RbClF (space group I4/mmm) | SevenNet-0 (machine-learned potential) | bulk modulus 18 GPa
BeCd4SSe4 (space group Imm2) | PBEsol | bulk modulus 58 GPa